Computed values

Ru2Ga2Cu3CaO12 [Pn-3] / r²SCAN+U / distance between the nearest copper and oxygen atoms 1.94 Å / distance between the nearest ruthenium and oxygen atoms 1.95 Å / distance between the nearest gallium and oxygen atoms 1.97 Å / distance between the nearest calcium and oxygen atoms 2.60 Å
CuFeLaC [P4/nmm] / r2SCAN meta-GGA / distance between the nearest iron and carbon atoms 2.00 Å / distance between nearest copper atoms 2.41 Å / distance between the nearest lanthanum and carbon atoms 2.84 Å